Simulation summary

- molybdite (molybdenum trioxide): vdW-DF-cx E_f -1.96 eV per atom [lab value: formation enthalpy = -745.6 kJ/mol (MoO3 type, 298 K)]
- rock-salt lead selenide: HSE06 hybrid DFT E_f -0.61 eV per atom [lab value: formation enthalpy = -102.9 kJ/mol (298 K)]